Task: estimate the PBEsol result for the band of the symmetric Si-O stretch of O bonded to C and Si (mixed with the skeletal bend at Si bonded to C and three O; one mode per cell) at the reacting site after the step O-H* + SiPh(OMe)3 → O-SiPh(OMe)2* + MeOH on α-cristobalite SiO2(101) with 4.9 single silanols per nm² (1.6 nm² cell) (remark: not checked against measurements; another conformer than in r2SCAN+rVV10; the product may have lower forms; rough, from few k-points).
Answer: IR band intensity per simulation cell (sum over both field directions parallel to the surface) 170 km/mol